Simulation summary

[r2SCAN+rVV10] NiSi2 (110)/single-layer MoSe2 contact: work of adhesion W_adh for rigid separation = 0.377 J m⁻², sheet-to-surface distance = 3.31 Å, contact work function = 4.94 eV, change in E_vac after adding the 2D layer = -0.137 eV
[DD-r2SCANH] lithium azide in C2/m: calculated bandgap = 6.84 eV